Formula  Case  Method  Remark  E(+1/0) − EV in terms of the 4H-SiC valence band edge [eV]
C dangling bond (backed by three Si, a C adatom over a second-layer C) near the interface of SiO2 on the polar faces of 4H-SiC  in a-SiO2 0.4 Å from interface 1, the Si-face 4H-SiC(0001)/a-SiO2 interface  DFT (r2SCAN)  one site in one model; the same calculation in HSE06 missed its lab check  2.00